Calculated properties

## hydroxylated α-Al₂O₃(0001) surface with 15.3 bridging OH groups per nm², C atom (in a molecule with no bond to the surface; bonded to H and 2 C) of intact adsorbed acetylacetone (enol), θ = 0.73 nm⁻²
r2SCAN+rVV10 results
C–H bond length: 1.08 Å
smallest bonded C–C distance: 1.37 Å
maximum bond distance r_max(C–C): 1.43 Å
height relative to the topmost heavy atom of the surface before adsorption: 3.1 Å

## bond cleavage in Si₃H₈* giving SiH₃SiH₂SiH₂* + H* on Si-terminated C54-TiSi₂(111) after preadsorption of 10.3 Cl atoms nm⁻², 1.36 nm² of surface per periodic cell
RPBE//rev-vdW-DF2 results
remark: the surface itself rearranges; the layer rearranges into a lower form than its reference; an adsorbed state may be short-lived; the layer has a lower arrangement that the search missed; counts from the reactant's rearranged layer; the top may be too high, as its layer is in a higher form than the reactant's; may include a further rebuilding of the surface
activation barrier for the back reaction starting from separately adsorbed products: 1.84 eV

## dissociation of adsorbed SiHCH₃ into adsorbed SiCH₃ and H on Ru(0001)
harmonic transition-state theory on RPBE//rev-vdW-DF2 results
remark: a bond is so stretched that an adsorbate may be little more than its pieces
log10 of the forward rate coefficient in s⁻¹ at 200 °C: 12.1
log10 of the forward rate coefficient in s⁻¹ at 300 °C: 12.3
log10 of the forward rate coefficient in s⁻¹ at 400 °C: 12.5

## ring-to-chain isomerization of adsorbed C6 on Mo(110), chain-C6: a chain of bare carbon atoms, ring-C6: a ring of bare carbon atoms
optB88-vdW//rev-vdW-DF2 results
remark: the same calculation in rev-vdW-DF2 missed its lab check; the saddle has no imaginary mode on a rigid slab; the barrier may be too low, as DFT didn't follow the whole path
forward activation barrier from the adsorbed reactant: 0.70 eV

## Mn at the Σ17 (410)[001] symmetric tilt grain boundary in fcc Cu, substituting for Cu, 1.26 solute atoms per nm²
PBEsol + Landauer transport results
remark: the same calculation in r2SCAN missed its lab check on pure metals' clean boundaries; the functionals differ widely on the added resistance; what a magnetic solute adds depends strongly on the functional; may not be converged
RA_doped − RA_clean: 0.032 fΩ m²
resistance-area product: 0.160 fΩ m²
average reflection probability R: 15.4 %
Landauer–Büttiker conductance per unit area: 0.9626 ×10¹⁵ S/m²

## 4H-Ag (space group P6₃/mmc)
r2SCAN + Boltzmann transport with electron-phonon scattering results
a-axis phonon-limited resistivity at 295 K: 1.94 μΩ-cm
electrical resistivity due to phonon scattering at 295 K, current along c: 1.87 μΩ-cm
295 K lattice-scattering resistivity ρ_ph (harmonic mean over the three principal axes): 1.92 μΩ-cm
EMFP at 295 K (ρλ product / phonon-limited resistivity): 44.9 nm

## gas-phase reaction As(SH)3 → As(SH)2 + SH
a collision-limit estimate on r2SCAN-D4//PBE0-D3(BJ) results
remark: not checked against measurements
upper bound on log10(k∞/s⁻¹) at 200 °C: -7.6
upper bound on log10(k∞/s⁻¹) at 300 °C: -3.1
upper bound on log10(k∞/s⁻¹) at 400 °C: 0.0

## low-cristobalite SiO₂(101) surface with 4.9 F per 100 Å², etch step (*O)2SiF2 + CF4(g) → (*O)SiF3 + *OCF3 (CF4 breaking the Si-O back bond; once the site has reacted with 1 HF), computational cell spanning 1.63 nm² in the surface plane
rev-vdW-DF2//r2SCAN+rVV10 results
remark: not checked against measurements
adsorption energy of the pre-reaction complex (negative if exothermic): -0.17 eV
relative energy of the product (separated reactants = 0): 0.60 eV
reaction energy from separated reactants to product at the most favorable site found: 0.06 eV

## Si(100)-(2×1):H with one H on each dimer atom, etch step (*Ge)2(*SiH)SiF + HF(g) → (*Ge)(*SiH)SiF2 + *GeH (HF breaking the Si-Ge back bond; Ge in place of two of the site's Si neighbours), simulation cell with a 1.18 nm² cross-section parallel to the surface
transition-state theory on ωB97M-V//r2SCAN+rVV10 results
remark: r2SCAN+rVV10 missed its lab check on barriers
log10 r (r in s⁻¹ per free site) from the gas phase at 1 Torr, 25 °C: -18.1
log10 r (r in s⁻¹ per free site) from the gas phase at 1 Torr, 250 °C: -9.1
log10 r (r in s⁻¹ per free site) from the gas phase at 1 Torr, 600 °C: -4.2
common logarithm of the elementary-step rate constant in s⁻¹ at 25 °C, referenced to the adsorbed state: -14.1
common logarithm of the elementary-step rate constant in s⁻¹ at 250 °C, referenced to the adsorbed state: -2.8
common logarithm of the elementary-step rate constant in s⁻¹ at 600 °C, referenced to the adsorbed state: 3.2

## amorphous In-Zn oxide (In:Zn = 2:1), O atom (neighbours Zn at 1.99 Å (which has 4 O), Zn at 2.00 Å (4 O), In at 2.06 Å (5 O), In at 2.12 Å (5 O); 2.47 Å from the defect) at an O vacancy holding two H (charge +1; as two H on metals; the missing O was bonded to 3 In and 1 Zn; nearest metals In at 2.2 Å, In at 2.2 Å, In at 2.5 Å, Zn at 2.6 Å and In at 3.3 Å)
LAK on r2SCAN geometries results
remark: a learned potential made the glass; the structure isn't a minimum in HSE06; this form is never the stable one in HSE06
local s spin magnetization inside the PAW sphere: 0.004 electrons
atomic p spin population (PAW sphere): 0.102 electrons

## the gas-phase reaction Sb(NMe2)2 → Sb(NMe2) + NMe2
a collision-limit estimate on PBE0-D3(BJ) results
remark: not checked against measurements; a ground state's spin is unsure
upper bound on log10(k∞/s⁻¹) at 200 °C: -2.0
upper bound on log10(k∞/s⁻¹) at 300 °C: 1.7
upper bound on log10(k∞/s⁻¹) at 400 °C: 4.4

## Cl substituting for Co at the Σ3 (112)[11̄0] symmetric tilt boundary in fluorite CoSi₂, solute on the Co site 3.2 Å away from the interface plane, boundary area of 1.04 nm² per solute atom
r2SCAN results
remark: not checked against measurements
bulk-to-segregation-site energy difference for the solute, substitutional in bulk CoSi₂ as reference (negative = exothermic segregation): 0.81 eV

## hydroxylated monoclinic HfO2(-111), with 2.3 terminal OH and 2.3 bridging OH per nm², O atom (bonded to H and C, and to Hf of the surface; donating an H bond to O) of intact adsorbed acetylacetone (enol), coverage 0.76 per nm²
r2SCAN ΔSCF on r2SCAN+rVV10 geometries results
remark: its lab check passed, but had no case like this; at best metastable, as a reacted form is lower; a bond of the surface opens
oxygen 1s ionisation energy referred to the adsorbate-free surface's vacuum level after calibration against a single measured line: 537.41 eV
O 1s relative binding energy (substrate line set to zero): 2.20 eV
initial-state component of the O 1s binding energy shift with respect to the substrate line: 1.12 eV
final-state relaxation term in BE(O 1s) − BE(substrate O 1s): 1.08 eV

## one Al atom on free-standing monolayer 1H-MoS2 with three empty S columns about one ring
HSE06+rVV10 on r2SCAN+rVV10 geometries results
remark: the same calculation in r2SCAN+rVV10 missed its lab check
binding energy at the most stable site, relative to the free atom (positive = bound): 4.31 eV
saddle-point energy for passing through, measured from the free-atom limit: -3.31 eV
energy relative to an adatom on the pristine sheet at its deepest site: -2.63 eV
energy relative to an adatom on the pristine sheet at the transition state for passing through: -1.62 eV

## TS2 of the aqueous Si(OH)F₂-OSiH₃ + HF + H₃O⁺ reaction (Si–O cleavage, cluster model of SiO₂), 3 further explicit waters, etchant at 1 mol/L, its parts already together, associative path; at this point: H transfer
B3LYP-D4/C-PCM results
Si-O bond distance (bond to the leaving group): 1.803 Å
magnitude of the imaginary wavenumber: 544 1/cm

## gaseous C2H2, name: acetylene
binary-encounter-Bethe (BEB) theory on Hartree-Fock orbitals with an ωB97M-V threshold results
remark: not checked against measurements
total electron impact ionisation cross-section at 12 eV: 0.146 Å²
total electron impact ionisation cross-section at 15 eV: 0.783 Å²
total electron impact ionisation cross-section at 20 eV: 1.67 Å²
total electron impact ionisation cross-section at 30 eV: 3.06 Å²
total electron impact ionisation cross-section at 50 eV: 4.21 Å²
total electron impact ionisation cross-section at 70 eV: 4.44 Å²

## SiICH₂CHCH₂ adsorbed at the Ni-terminated (100) face of δ-Ni₂Si, with axes b < a < c
rev-vdW-DF2 results
nearest-neighbour C_ads–Ni_surf distance: 2.04 Å
nearest-neighbour Si_ads–Ni_surf distance: 2.25 Å
shortest silicon-silicon bond from adsorbate to surface: 2.86 Å
nearest-neighbour I_ads–Ni_surf distance: 2.55 Å
longest C-C bond length in the adsorbate: 1.51 Å
adsorbate C–Si bond length: 1.93 Å

## asymmetric 46.8° grain boundary (1 -12 8)/(14 -3 2) (Σ19) in fcc Ir
PBEsol + Landauer transport results
remark: the same calculation in r2SCAN missed its lab check
resistance-area product: 0.501 fΩ m²
electron reflection coefficient R (mean), (1 1̄2 8) side incidence: 50.7 %
electron reflection coefficient R (mean), (14 3̄ 2) side incidence: 50.8 %
Landauer–Büttiker conductance per unit area: 1.013 ×10¹⁵ S/m²

## gaseous MoHCl4, name: tetrachlorohydridomolybdenum
binary-encounter-Bethe (BEB) theory on Hartree-Fock orbitals with an ωB97M-V threshold results
remark: not checked against measurements; Hartree-Fock's electronic state may differ from DFT's
k_iz (Maxwellian, T_e = 2 eV): 2.4e-16 m³/s
k_iz (Maxwellian, T_e = 3 eV): 2.4e-15 m³/s
k_iz (Maxwellian, T_e = 5 eV): 1.8e-14 m³/s
k_iz (Maxwellian, T_e = 10 eV): 1.1e-13 m³/s

## wz-GaN with a cation-site Sc concentration of 50%, (0001) epitaxial film, 0% biaxial strain, alloy modeled by one Ga₂₄Sc₂₄N₄₈ SQS
r2SCAN+rVV10 results
effective coordination number of gallium: 4.0
mean bond length of gallium atoms: 1.966 Å
effective coordination number of scandium: 4.0
mean bond length of scandium atoms: 2.087 Å
effective coordination number of nitrogen: 3.9
mean bond length of nitrogen atoms: 2.018 Å

## Ge at the Cu(111)/β-Si₃N₄(0001) coincidence interface, one solute per 0.50 nm² of interface, lattice-matched at 9:1 surface cells with a 0° twist, mismatch strain of -0.3% and -0.3% taken up by Si₃N₄
PBEsol results
remark: not checked against measurements; an idealized interface, with no sites tried inside the Si3N4
ΔE_seg for the most stable segregation site, bulk Cu substitutional reference (negative = attractive): -0.28 eV

## InGaZnO₄ (amorphous, low density, 5.24 g/cm³), Ga atom (bonded to 4 O; 3.25 Å from the defect) at an O vacancy (charge 0; the missing O was bonded to 2 Ga and 1 Zn; nearest metals Ga at 1.6 Å, Ga at 1.7 Å, Zn at 2.6 Å, Ga at 3.3 Å and Zn at 3.5 Å)
r2SCAN results
remark: not checked against measurements; a learned potential made the glass; with the core hole its sign may differ
initial-state Ga 1s core-level binding energy shift relative to the Ga average in the defect-free film: 0.33 eV
initial-state gallium 1s core-electron binding energy minus that of the same atom without the defect: 0.04 eV

## ordered Mg₀.₇₅Cd₀.₂₅ (space group P6₃/mmc), r2SCAN-relaxed structure
HSE06 + Boltzmann transport with a constant mean free path results
remark: not checked against measurements
transverse Lorentz-force magnetoresistance Δρ/ρ (mean over three axes, B × MFP = 100 T nm): 5.8 %
transverse Lorentz-force magnetoresistance Δρ/ρ (mean over three axes, B × MFP = 1000 T nm): 110 %
longitudinal orbital magnetoresistance Δρ/ρ at Bℓ = 100 T nm, averaged over three axes: 2.9 %
longitudinal orbital magnetoresistance Δρ/ρ at Bℓ = 1000 T nm, averaged over three axes: 38 %

## Rh (space group Fm3̄m), tantalum replacing rhodium at the intrinsic stacking fault on the (111) plane
r2SCAN results
remark: this method missed its lab check
Δγ per 1% of sites (dilute random solution estimate): -16.5 mJ/m²